Formula & Space group & Method & Result \\
\hline
Cs2KSnOF5 & I4mm & hybrid DFT (HSE06) & ΔEf -2.62 eV atom⁻¹ \\
In4GaP5 & R-3m & MACE-MPA-0 (machine-learned potential) & shear modulus (VRH average) 37.68 GPa; VRH Young's modulus 98.19 GPa; second-order elastic constant C11 129.8 GPa; second-order elastic constant C12 54.29 GPa; second-order elastic constant C13 62.50 GPa; second-order elastic constant C33 129.3 GPa \\